HSE06 predicts that MgSc8(SH)6Se2S8 in C2 has a calculated band gap of 2.61 eV.

r2SCAN gives cubic Ni3BeB in Im-3, No. 204 an enthalpy of formation of -0.07 eV atom⁻¹.